Calculated properties

Crystal & Symmetry & Case & Theory & Electronic density of states near the Fermi level (within about 0.2 eV) [states/eV per atom] \\
\hline
CrIrTe & Cmcm & +2.4% shear strain between [010] and [001] & DFT-LDA & 0.408 \\